{"formula": "monoclinic hafnium dioxide", "sg": "P2_1/c", "case": "C_{O}–Si_{Hf} center, charge +1, spin 1/2, on the O site with 4 Hf at a mean 2.20 Å, about C1 symmetry, nucleus: Hf with 7 O at 2.02 to 2.30 Å, 3.19 Å from the atom with the most spin", "xc": "HSE06", "remark": "this charge is never the stable one; the isotropic part lacks core polarization", "¹⁷⁷Hf principal hyperfine coupling constant (smallest in magnitude) [MHz]": 13.4, "¹⁷⁷Hf principal hyperfine coupling constant (middle by magnitude) [MHz]": 13.8, "¹⁷⁷Hf principal hyperfine coupling constant (largest in magnitude) [MHz]": 16.9}
{"formula": "hafnium zirconate", "sg": "Pc", "case": "La_{Hf} center, polar orthorhombic phase, Hf and Zr in alternate (001) planes, charge 0, spin 1/2, about C1 symmetry, nucleus: Hf with 7 O at 2.02 to 2.23 Å, 2.2 Å from the atom with the most spin", "xc": "HSE06", "remark": "a lower, rearranged state exists; the defect's images may have set the spin's place; the isotropic part lacks core polarization", "¹⁷⁷Hf principal hyperfine coupling constant (smallest in magnitude) [MHz]": -21.6, "¹⁷⁷Hf principal hyperfine coupling constant (middle by magnitude) [MHz]": -22.8, "¹⁷⁷Hf principal hyperfine coupling constant (largest in magnitude) [MHz]": -24.6}
{"formula": "hafnium orthosilicate", "sg": "I4_1/amd", "case": "N_{O} center, charge +3, spin 1, about C1 symmetry, nucleus: Hf with 8 O at 2.00 to 2.68 Å, 3.66 Å from the atom with the most spin", "xc": "HSE06", "remark": "this charge is never the stable one; a lower, rearranged state exists; the isotropic part lacks core polarization", "¹⁷⁷Hf principal hyperfine coupling constant (smallest in magnitude) [MHz]": 1.08, "¹⁷⁷Hf principal hyperfine coupling constant (middle by magnitude) [MHz]": 1.19, "¹⁷⁷Hf principal hyperfine coupling constant (largest in magnitude) [MHz]": 2.53}